| Formula | Space group | Method | Computed least direct gap [eV] |
|---|---|---|---|
| cesium thallium vanadium oxide Cs₂TlVO₄ | Imm2, no. 44 | HSE | 4.83 |